cadmium tin mercury telluride (Cd₂SnHg₃Te₆) (Cm), at 6 GPa | PET-OMAD-S (machine-learned potential) | atomic volume 25 Å3/atom
Ge1 S10 Sb6 (R3̄m), -3% biaxial strain in the (0001) plane | r2SCAN+rVV10 | atomic volume 23 Å3/atom
C (R-3m), +2.4% shear strain between [1-100] and [11-20] | rVV10 (remark: doubtful: the cell may not be fully relaxed) | elastic strain energy 6.955 meV per atom | shear stress τ 10.21 GPa
FeNi₉Li₂ intermetallic (P4/mmm), on the lattice of FeNi9Cu2 | DFT-PBEsol | net spin moment 0.6 μB per atom